When the (10-14) face of NiGeO3 in R-3, rhombohedral is calculated with r2SCAN, the surface energy γ is 1.32 J m⁻².
We ran HSE06 on Sr(N3)2 in Fddd and found that its magnetization M is 0.00 μ_B/atom.
When BaRh in P-3m1, trigonal is calculated with r2SCAN, the enthalpy of formation is -0.13 eV/atom.
We ran r2SCAN on the (010) face of Ba17CdCr12S36 in P1, triclinic and found that its surface energy γ is 0.67 J m⁻².
When La17MnSn6O36 in P1, triclinic is calculated with HSEsol, the density ρ is 6.14 g cm⁻³ and the E_compound − E_competing phases is 120 meV per atom.
When Pb16Zr15MoO48 in P1, triclinic is calculated with r2SCAN, the density ρ is 7.96 g cm⁻³, the E_compound − E_competing phases is 46 meV per atom and the E_coh per atom is 6.05 eV/atom.
When Er2ZnGe3 in P6/mmm is calculated with r2SCAN, the density ρ is 8.64 g cm⁻³, the E_compound − E_competing phases is 129 meV per atom and the density of states at the Fermi energy is 0.30 per eV per atom.
We ran r2SCAN on Ag2ZnSiO4 in Pc, monoclinic and found that its high-frequency dielectric constant ε_∞ (r2SCAN) is 4.06.
When InSe3 in P1, triclinic is calculated with r2SCAN, the bulk modulus B_0 is 13 GPa.
When the (110) face of LiSn4Se5 in I4/m, tetragonal is calculated with r2SCAN+rVV10, the surface energy γ is 0.39 J m⁻².
We ran r2SCAN on Ca4Zr4Ge7RuO28 in P1 and found that its shear modulus is 51 GPa and its elastic modulus is 134 GPa.
We ran r2SCAN+rVV10 on Sc2TcAg in P4/mmm and found that its volume per atom is 18.1 Å³/atom.
When KPt2S3 in R-3m is calculated with r2SCAN+rVV10, the magnetization M is 0.00 μ_B/atom.
We ran r2SCAN+rVV10 on RbMo3Te3 in P6_3/m, hexagonal and found that its density ρ is 6.51 g cm⁻³, its E_compound − E_competing phases is -75 meV per atom and its E_coh per atom is 4.35 eV/atom.
When Y4AgSe3 in R-3m, rhombohedral is calculated with r2SCAN+rVV10, the enthalpy of formation is -1.58 eV/atom.
When NdTa3O9 in P2_1/m, monoclinic is calculated with HSE06 (remark: 4f levels left out), the calculated band gap is 4.79 eV.